Simulation summary

[DFT (PBEsol)] BaScIr6Si4 [P6/mmm]: formation energy = -0.69 eV/atom
[Stillinger-Weber (force field)] Zn3S2Se [Cm], -0.8% uniaxial strain along [100]: energy relative to the unstrained cell = 0.393 meV/atom, uniaxial stress, positive in tension = -0.737 GPa